Computed values

the reaction Al(CH3CH(CH2)CH3)2I* → Al(CH3CH(CH2)CH3)2* + I* on Al/Sc-terminated Al3Sc(111) by harmonic transition-state theory on r2SCAN+rVV10//rev-vdW-DF2 (remark: the same calculation in rev-vdW-DF2 missed its lab check on barriers) -> log10 of the reverse rate coefficient in s⁻¹ per surface site at 300 °C, for unit coverages of the reacting species 9.5, log10 of the reaction probability per gas-surface collision at 300 °C 0.0
CHCHCHCC(ads) → CHCHCH(ads) + C2(ads) on CoSi$_{2}$(111) (Si termination, Si precoverage 16.1 nm⁻²), 1.12 nm² cell by harmonic transition-state theory on optB88-vdW//rev-vdW-DF2 (remark: the same calculation in rev-vdW-DF2 missed its lab check on clean surfaces' barriers; the surface itself rearranges; the products may have a lower form, or attract) -> log10 of the reverse rate coefficient in s⁻¹ per surface site at 300 °C, for unit coverages of the reacting species 9.7
dissociation of adsorbed Co(CH$_{3}$C(O)CHC(CH$_{2}$)O) into adsorbed Co and adsorbed CH$_{3}$C(O)CHC(CH$_{2}$)O on Al/Co-terminated CoAl(110) by harmonic transition-state theory on r2SCAN+rVV10//rev-vdW-DF2 (remark: the same calculation in rev-vdW-DF2 missed its lab check on barriers; the energy of spin polarization is rev-vdW-DF2's; the program warned about an electronic state; the saddle has no imaginary mode on a rigid slab; may be too high, as its change with spin is borrowed; the slab's lower magnetic state isn't used) -> log10 of the reverse rate coefficient in s⁻¹ per surface site at 300 °C, for unit coverages of the reacting species 9.4
elementary step SiClOH* + * → SiOH* + Cl* on tetragonal WSi$_{2}$(112) with Si termination by harmonic transition-state theory on rev-vdW-DF2 (remark: this method missed its lab check on barriers; a lower minimum than the products' lies just after the saddle) -> log10 of the reverse rate coefficient in s⁻¹ per surface site at 300 °C, for unit coverages of the reacting species 7.9
the reaction Al(N(CH3)2)2* + RhF6* → Al(N(CH3)2)2F* + RhF5* on Al/Rh-terminated RhAl(110) by harmonic transition-state theory on r2SCAN+rVV10//rev-vdW-DF2 (remark: the same calculation in rev-vdW-DF2 missed its lab check on barriers; the path may rise further; only an estimate, as no saddle converged; further bonds break past the saddle) -> log10 of the reverse rate coefficient in s⁻¹ per surface site at 300 °C, for unit coverages of the reacting species -25.6
the reaction cyclo[CH(SiI)CHCHCHCH]* → (Cp)* + SiI* on Si-terminated IrSi(011) (axes b < a < c) by harmonic transition-state theory on RPBE//rev-vdW-DF2 (remark: an adsorbate has partly split; no saddle, as the path falls straight to the products; further bonds break past the saddle) -> log10 of the reverse rate coefficient in s⁻¹ per surface site at 300 °C, for unit coverages of the reacting species 12.0
the reaction SiBr3N(CH3)2* → SiBr2N(CH3)2* + Br* on Si-terminated hexagonal MoSi2(10-11) by harmonic transition-state theory on rev-vdW-DF2 (remark: this method missed its lab check on barriers; the surface itself rearranges; the saddle is mainly another motion than the bond's breaking) -> log10 of the reverse rate coefficient in s⁻¹ per surface site at 300 °C, for unit coverages of the reacting species -4.7
formation of SiH$_{3}$SiH$_{2}$* and HF* from Si$_{2}$H$_{6}$* and F* on the Si-terminated (011) facet of MnP-type RhSi (b < a < c setting) by harmonic transition-state theory on rev-vdW-DF2 (remark: this method missed its lab check on barriers; an adsorbate has partly split; the barrier may be far too high, as the path may not begin at the reactant's lowest pose; probably too high; only an estimate, as no saddle converged) -> log10 of the reverse rate coefficient in s⁻¹ per surface site at 300 °C, for unit coverages of the reacting species 9.6
elementary step H$_{2}$* → 2H* on Ir(111) with a F precoverage of 7.8 × 10¹⁴ atoms/cm², 1.03 nm² cell by harmonic transition-state theory on r2SCAN+rVV10//rev-vdW-DF2 (remark: the same calculation in rev-vdW-DF2 missed its lab check on clean surfaces' barriers) -> log10 of the reverse rate coefficient in s⁻¹ per surface site at 300 °C, for unit coverages of the reacting species 11.5, common logarithm of the reaction probability per surface collision from the gas phase at 300 °C, layer blocking not included 0.0
the reaction BH3* → BH2* + H* on Mo(110) precovered with 5.3 Cl per nm², 1.12 nm² cell by harmonic transition-state theory on r2SCAN+rVV10//rev-vdW-DF2 (remark: the same calculation in rev-vdW-DF2 missed its lab check on clean surfaces' barriers; the layer rearranges into a higher form than its reference, and a lower one may exist) -> log10 of the reverse rate coefficient in s⁻¹ per surface site at 300 °C, for unit coverages of the reacting species 7.8
conversion of adsorbed Mo(NH$_{2}$)Br to adsorbed Mo(HBr)(NH) on Mo/N-terminated β-Mo$_{2}$N(001) by harmonic transition-state theory on RPBE//rev-vdW-DF2 (remark: only an estimate, as no saddle converged) -> log10(k$_{rev}$/s⁻¹) at 300 °C 13.1
surface step H$_{2}$* + I* → HI* + H* over Si-terminated TaSi$_{2}$(10$\bar{1}$2) by harmonic transition-state theory on rev-vdW-DF2 (remark: this method missed its lab check on barriers) -> log10 of the reverse rate coefficient in s⁻¹ per surface site at 300 °C, for unit coverages of the reacting species 9.7
conversion of surface-bound Al(CH₃)₃ and RuF₅ into surface-bound Al(CH₃)₃F and RuF₄ on Ru(0001) by harmonic transition-state theory on RPBE//rev-vdW-DF2 (remark: a bond is so stretched that an adsorbate may be little more than its pieces; a pose with a barely broken bond is lower; a lower path, on which other bonds change too, may exist; no saddle, as the path falls straight to the products; further bonds break past the saddle) -> log10 of the reverse rate coefficient in s⁻¹ per surface site at 300 °C, for unit coverages of the reacting species -7.8
elementary step *CH$_{3}$CCHC(CH$_{2}$)O → *CH$_{3}$CCHCCH$_{2}$ + *O over Sc/Si-terminated ScSi(010) (lattice parameters ordered c < a < b) by harmonic transition-state theory on optB88-vdW//rev-vdW-DF2 (remark: the same calculation in rev-vdW-DF2 missed its lab check on barriers; the program warned about an electronic state) -> log10 of the reverse rate coefficient in s⁻¹ per surface site at 300 °C, for unit coverages of the reacting species 0.3
AlH$_{2}$ + CuCl → AlH$_{2}$Cl + Cu reaction with all species adsorbed on Al-terminated θ-CuAl$_{2}$(001) by harmonic transition-state theory on optB88-vdW//rev-vdW-DF2 (remark: the same calculation in rev-vdW-DF2 missed its lab check on barriers; the surface itself rearranges; the saddle is only one stage's, and another may be higher; DFT didn't follow the whole path) -> log10 of the reverse rate coefficient in s⁻¹ per surface site at 300 °C, for unit coverages of the reacting species 9.6
reaction Ti(CH3CH(CH3)O)2* → Ti(CH3CH(CH3)O)(CH3C(CH3)O)* + H* on Al-terminated Al3Ti(110) by harmonic transition-state theory on optB88-vdW//rev-vdW-DF2 (remark: the same calculation in rev-vdW-DF2 missed its lab check on barriers; the program warned about an electronic state; the barrier may be too low, as DFT didn't follow the whole path) -> log10 of the reverse rate coefficient in s⁻¹ per surface site at 300 °C, for unit coverages of the reacting species 10.3
elementary step SiI$_{2}$CH$_{3}$* → CH$_{3}$* + SiI$_{2}$* over the Si termination of C49-TiSi$_{2}$(021) indexed with a < c < b by harmonic transition-state theory on optB88-vdW//rev-vdW-DF2 (remark: the same calculation in rev-vdW-DF2 missed its lab check on barriers; an adsorbate has partly split; further bonds break past the saddle) -> log10 of the reverse rate coefficient in s⁻¹ per surface site at 300 °C, for unit coverages of the reacting species -3.6
dissociation of adsorbed HCl into adsorbed Cl and H on Rh(111) by harmonic transition-state theory on r2SCAN+rVV10//rev-vdW-DF2 (remark: the same calculation in rev-vdW-DF2 missed its lab check on barriers; no saddle was found on the path; the slab's lower magnetic state isn't used) -> log10 of the reverse rate coefficient in s⁻¹ per surface site at 300 °C, for unit coverages of the reacting species -0.3, log10 of the reaction probability per gas-surface collision at 300 °C 0.0
the reaction SiI2OCH(CH2N(CH3)2)(CH3)* → dmap* + SiI2* on Ni-terminated δ-Ni2Si(100) (axes b < a < c), dmap: 1-dimethylamino-2-propoxide by harmonic transition-state theory on rev-vdW-DF2 (remark: this method missed its lab check on barriers; a bond is so stretched that an adsorbate may be little more than its pieces; a lower path, on which other bonds change too, may exist) -> log10 of the reverse rate coefficient in s⁻¹ per surface site at 300 °C, for unit coverages of the reacting species 3.0
transfer of one hydrogen atom from AlH(CH$_{3}$)$_{2}$* to the surface, leaving Al(CH$_{3}$)$_{2}$*, on Al/Ni-terminated NiAl(110) at an initial coverage of 12.8 Al* per nm², 0.94 nm² cell by harmonic transition-state theory on RPBE//rev-vdW-DF2 (remark: an adsorbed state may be short-lived; the surface itself rearranges) -> log10 of the reverse rate coefficient in s⁻¹ per surface site at 300 °C, for unit coverages of the reacting species 13.1
the reaction NH* + O* → OH* + N* on Si-terminated NiSi2(111) by harmonic transition-state theory on r2SCAN+rVV10//rev-vdW-DF2 (remark: the same calculation in rev-vdW-DF2 missed its lab check on barriers; a lower minimum than the products' lies just after the saddle) -> log10 of the reverse rate coefficient in s⁻¹ per surface site at 300 °C, for unit coverages of the reacting species 11.7
the reaction I2* → 2 I* on W(110) by harmonic transition-state theory on optB88-vdW//rev-vdW-DF2 (remark: the same calculation in rev-vdW-DF2 missed its lab check on barriers; no saddle, as the path falls straight to the products; a reactant or product has no intact minimum) -> log10 of the reverse rate coefficient in s⁻¹ per surface site at 300 °C, for unit coverages of the reacting species 7.4
reaction Mo(N(CH3)2)4* + H* → Mo(N(CH3)2)3* + HN(CH3)2* on Si-terminated Mo3Si(110) by harmonic transition-state theory on optB88-vdW//rev-vdW-DF2 (remark: the same calculation in rev-vdW-DF2 missed its lab check on barriers; the program warned about an electronic state; only an estimate, as no saddle converged) -> log10 of the reverse rate coefficient in s⁻¹ per surface site at 300 °C, for unit coverages of the reacting species -19.2
breakdown of Co(CO)(NO) already adsorbed on cobalt (0001) into Co(CO)* and NO* by harmonic transition-state theory on RPBE//rev-vdW-DF2 -> log10 of the reverse rate coefficient in s⁻¹ per surface site at 300 °C, for unit coverages of the reacting species 10.8
reaction Al(CH3CH(CH2)CH3)2(Cp)* → Al(CH3CH(CH2)CH3)2* + (Cp)* on Al-terminated RuAl(100) by harmonic transition-state theory on RPBE//rev-vdW-DF2 (remark: no saddle, and the path may rise further) -> log10 of the reverse rate coefficient in s⁻¹ per surface site at 300 °C, for unit coverages of the reacting species 8.3, log10 of the reaction probability per gas-surface collision at 300 °C -9.3
cyclo[CH(SiI$_{2}$)CHCHCHCH](a) → Cp(a) + SiI$_{2}$(a) step on a NiSi(111) slab with mixed Ni–Si termination by harmonic transition-state theory on optB88-vdW//rev-vdW-DF2 (remark: the same calculation in rev-vdW-DF2 missed its lab check on barriers; the surface itself rearranges; a bond is so stretched that an adsorbate may be little more than its pieces) -> log10 of the reverse rate coefficient in s⁻¹ per surface site at 300 °C, for unit coverages of the reacting species 5.8
the reaction SiHI* → SiH* + I* on Co/Si-terminated CoSi(100) by harmonic transition-state theory on optB88-vdW//rev-vdW-DF2 (remark: the same calculation in rev-vdW-DF2 missed its lab check on barriers) -> log10 of the reverse rate coefficient in s⁻¹ per surface site at 300 °C, for unit coverages of the reacting species 11.7
conversion of adsorbed Si$_{2}$H$_{6}$ and adsorbed chlorine into adsorbed SiH$_{3}$SiH$_{2}$ and adsorbed HCl on Cu(111) by harmonic transition-state theory on rev-vdW-DF2 (remark: this method missed its lab check on barriers) -> log10 of the reverse rate coefficient in s⁻¹ per surface site at 300 °C, for unit coverages of the reacting species 10.9
elementary step Ti(NH$_{3}$)Br$_{4}$* → Ti(NH$_{3}$)Br$_{3}$* + Br* at the N/Ti-terminated (100) surface of TiN by harmonic transition-state theory on r2SCAN+rVV10//rev-vdW-DF2 (remark: the same calculation in rev-vdW-DF2 missed its lab check on barriers; a lower minimum than the products' lies just after the saddle) -> log10 of the reverse rate coefficient in s⁻¹ per surface site at 300 °C, for unit coverages of the reacting species 10.0